Task: estimate the vdW-DF2 result for MoZn₂Ga (P4/mmm, No. 123).
Answer: density of states N(E) averaged over approximately E_F ± 0.2 eV 0.745 states/eV per atom, mean carrier speed at the Fermi energy 3.057 10⁵ m/s, isotropic shear modulus μ (Hill approximation) 36.34 GPa, Hill-averaged Young's modulus 97.23 GPa, C11 130.6 GPa and C12 104.5 GPa